Simulation summary

We ran r²SCAN on the (100) surface plane of CuIrS2 [P2/m] (11.8 Å thick film) and found that its surface energy γ is 0.94 J m-2.
When Rb2BaO2 [C2/m] is calculated with GGA-PBEsol, the cell parameter a is 6.884 Å, the lattice constant b is 3.977 Å and the lattice constant c is 10.29 Å.
When a neutral P vacancy (V_P) (site 3 of 4) in In3Al3P4As2 [P3m1] (36 atoms/cell) is calculated with HSE (remark: doubtful), the total magnetic moment per cell is 1 μ_B.
When a neutral Si antisite on the Ga site (Si_Ga) in Ta5GaSi2 [I4/mcm] (pure-element reservoirs, 32-atom supercell) is calculated with PET-OMat-S (machine-learned potential), the defect formation energy is -0.76 eV.